non-crystalline Sb<sub>17</sub>Te<sub>83</sub> was studied in HSE (remark: a learned potential made the glass), where its theoretical gap without tail states equals 1.03 eV.